Calculated properties

CuSr in P6_3/mmc, No. 194 | r²SCAN | width of the spectral range with hyperbolic behavior: 0.00 eV | chroma C*: 18 | CIELAB L*: 84 | CIE a*: 1 | b*: 18 | smallest principal plasma frequency ħω_p: 3.95 eV
AlTi3C in Pm-3m, No. 221 | r²SCAN | width of the spectral range with hyperbolic behavior: 0.00 eV | chroma C*: 5 | CIELAB L*: 79 | CIE a*: -5 | b*: -2 | smallest principal plasma frequency ħω_p: 3.14 eV
Hf3CBi in Cmcm, No. 63 | r²SCAN | width of the spectral range with hyperbolic behavior: 0.00 eV | chroma C*: 7 | CIELAB L*: 73 | CIE a*: 3 | b*: 6 | smallest principal plasma frequency ħω_p: 2.68 eV
Zn2Cd5Ba in Immm, No. 71 | r²SCAN | width of the spectral range with hyperbolic behavior: 0.00 eV | chroma C*: 2 | CIELAB L*: 85 | CIE a*: 1 | b*: 2 | smallest principal plasma frequency ħω_p: 5.17 eV
CdHgMg in I4mm, No. 107 | r²SCAN | width of the spectral range with hyperbolic behavior: 0.00 eV | chroma C*: 1 | CIELAB L*: 93 | CIE a*: -1 | b*: 0.00 | smallest principal plasma frequency ħω_p: 5.40 eV
Cu2Sr2O5 in Pbam, No. 55 | r²SCAN | width of the spectral range with hyperbolic behavior: 0.00 eV | chroma C*: 3 | CIELAB L*: 75 | CIE a*: -2 | b*: -1 | solar absorptance α_s (flat surface): 53 %
CsRbSn4 in F-43m | r²SCAN | width of the spectral range with hyperbolic behavior: 0.00 eV | chroma C*: 8 | CIELAB L*: 91 | CIE a*: 2 | b*: 8 | smallest principal plasma frequency ħω_p: 6.23 eV
Ni2YGe2 in I4/mmm, No. 139 | r²SCAN | width of the spectral range with hyperbolic behavior: 0.00 eV | chroma C*: 1 | CIELAB L*: 69 | CIE a*: 0.00 | b*: -1 | smallest principal plasma frequency ħω_p: 4.50 eV
Cd4SrBa in Imm2, No. 44 | r²SCAN | width of the spectral range with hyperbolic behavior: 0.00 eV | chroma C*: 7 | CIELAB L*: 83 | CIE a*: -2 | b*: 7 | smallest principal plasma frequency ħω_p: 2.90 eV
SnCdPt in R-3m, No. 166 | r²SCAN | width of the spectral range with hyperbolic behavior: 0.00 eV | chroma C*: 19 | CIELAB L*: 82 | CIE a*: 8 | b*: 17 | smallest principal plasma frequency ħω_p: 6.78 eV
Hg2Mg15Sr2 in R-3m, No. 166 | r²SCAN | width of the spectral range with hyperbolic behavior: 0.00 eV | chroma C*: 0.00 | CIELAB L*: 91 | CIE a*: 0.00 | b*: 0.00 | smallest principal plasma frequency ħω_p: 3.57 eV
TlCaLi in Pnma, No. 62 | r²SCAN | width of the spectral range with hyperbolic behavior: 0.00 eV | chroma C*: 3 | CIELAB L*: 85 | CIE a*: -1 | b*: 3 | smallest principal plasma frequency ħω_p: 3.43 eV
AlGaY in P-6m2, No. 187 | r²SCAN | width of the spectral range with hyperbolic behavior: 0.00 eV | chroma C*: 4 | CIELAB L*: 73 | CIE a*: -3 | b*: 2 | smallest principal plasma frequency ħω_p: 4.17 eV
In3Sr in Pm-3m, No. 221 | r²SCAN | width of the spectral range with hyperbolic behavior: 0.00 eV | chroma C*: 1 | CIELAB L*: 93 | CIE a*: -1 | b*: 1 | smallest principal plasma frequency ħω_p: 6.91 eV
Al6Ti2SiC in R-3m, No. 166 | r²SCAN | width of the spectral range with hyperbolic behavior: 0.00 eV | chroma C*: 2 | CIELAB L*: 92 | CIE a*: -1 | b*: 1 | smallest principal plasma frequency ħω_p: 3.59 eV
CuAgO2 in C2/m, No. 12 | r²SCAN+rVV10 | width of the spectral range with hyperbolic behavior: 0.00 eV | chroma C*: 5 | CIELAB L*: 63 | CIE a*: 4 | b*: -3 | solar absorptance α_s (flat surface): 60 %
SrSbSe2F in P4/nmm, No. 129 | r²SCAN | width of the spectral range with hyperbolic behavior: 0.16 eV | chroma C*: 4 | CIELAB L*: 75 | CIE a*: -4 | b*: 0.00 | solar absorptance α_s (flat surface): 50 %
GeSbTe2 in R-3m, No. 166 | r²SCAN | width of the spectral range with hyperbolic behavior: 0.00 eV | chroma C*: 1 | CIELAB L*: 93 | CIE a*: 0.00 | b*: -1 | smallest principal plasma frequency ħω_p: 7.79 eV